Formula; Symmetry; System; Theory; ΔE_f [eV]
orthorhombic ErSi; Cmcm; neutral Si vacancy defect, Si-rich; DFT (r2SCAN); 2.71
monoclinic La2SiO5; -; neutral Si vacancy defect, Si-rich; DFT (r2SCAN); 12.13
tetragonal LaZnSbO; P4/nmm; neutral Zn vacancy defect, Zn-rich; DFT (r2SCAN); 0.55
orthorhombic La2CuMnSe5; Cmc2_1; neutral Se vacancy defect, site 4a at 0 0.05 0.64, Se-rich; DFT (r2SCAN); 0.92
Fe3SnGe2; P6/mmm; neutral Sn vacancy, Sn-rich; DFT (r2SCAN); 1.59
orthorhombic Dy(SeO3)Cl; Pnma; neutral O vacancy defect, site 4c at 0.25 0.25 0.82, O-rich; DFT (r2SCAN); 3.23
YPdSn; Pnma; neutral Sn vacancy, Sn-rich; DFT (r2SCAN); 2.81
monoclinic SrIrO4; C2/c; neutral O vacancy defect, site 8f at 0.22 0.33 0.15, O-rich; DFT (r2SCAN); 1.78
orthorhombic Ca2Cu9Zn3; C222; neutral Zn vacancy defect, site 2d at 0 0 0.5, Zn-rich; DFT (r2SCAN); 1.67
PaCl4; I41/amd; neutral Cl vacancy, Cl-rich; r2SCAN+rVV10; 3.43
anorpiment (As2S3); P-1; neutral As vacancy, site 2i at 0.39 0.36 0.67, As-rich; r2SCAN+rVV10; 1.68
Ca2NbN3; C2/c; neutral Ca vacancy, Ca-rich; DFT (r2SCAN); 5.40
Mn4GaGeC2; P-6m2; neutral C vacancy, C-rich; DFT (r2SCAN); 0.36
orthorhombic Ba4BiInO8; Cmmm; neutral Bi vacancy defect, Bi-rich; DFT (r2SCAN); 8.12
monoclinic Ba5Sb5As2; C2/m; neutral As vacancy defect, As-rich; r2SCAN+rVV10; 0.25
rhombohedral TiTaC2; R-3m; neutral Ti vacancy defect, Ti-rich; DFT (r2SCAN); 6.26
WC-type TaN; -; neutral Ta vacancy defect, Ta-rich; DFT (r2SCAN); 3.71
cubic NiCu3; Pm-3m; neutral Cu vacancy defect, Cu-rich; DFT (r2SCAN); 1.48
α-V2O5; Pmmn; neutral V vacancy, V-rich; r2SCAN+rVV10; 11.52
CsCl-type LaMg; -; neutral La vacancy defect, La-rich; DFT (r2SCAN); 2.04
triclinic CoNi7Si8; P-1; neutral Ni vacancy defect, site 2i at 0.29 0.6 0.38, Ni-rich; DFT (r2SCAN); 2.08
monoclinic C2H10Ce2F10N2; C2/c; neutral N vacancy defect, N-rich; r2SCAN+rVV10; 0.72
monoclinic Y6Ge3SeS2; C2/m; neutral Se vacancy defect, Se-rich; DFT (r2SCAN); 4.89
monoclinic Sr3P3N7; P2/c; neutral Sr vacancy defect, site 2e at 0 0.04 0.25, Sr-rich; DFT (r2SCAN); 6.46